1. ordered Mg<sub>0.5</sub>Zn<sub>0.5</sub>O [P3m1, trigonal], neutral missing Zn atom, 36-atom cell: DFT (PBEsol) net spin magnetic moment per cell 2 μB, largest on-site spin moment 0.231 μB
2. CTaTi<sub>3</sub> [C2/m, monoclinic], neutral missing Ta atom, 30-atom cell, from the pure elements: AM05 (remark: doubtful: it includes the strain energy of another functional's geometry) formation energy E<sub>f</sub> 2.64 eV
3. RuSbU [P-62m, hexagonal], substitutional Ir on the Ru site (next to 3 Sb and 6 U), 1 in 9: DFT (r2SCAN) density of electronic states g(E) within roughly 0.4 eV on either side of the Fermi level 0.847 states/eV per atom, spin polarisation near the Fermi level 69.37 %, net spin magnetic moment per cell 20.49 μB, largest on-site spin moment 2.302 μB
4. Au<sub>2</sub>GeSb [Pmmn, orthorhombic]: PET-MAD-S 1.6 (machine-learned potential) Voigt–Reuss–Hill shear modulus 12.23 GPa, VRH-averaged elastic modulus E 35.02 GPa, Poisson's ratio (Voigt–Reuss–Hill average) 0.432, aggregate compressional wave velocity V<sub>P</sub> 2.998 km s⁻¹, polycrystalline shear wave velocity 1.039 km s⁻¹, Debye temperature from elastic wave velocities 126.4 K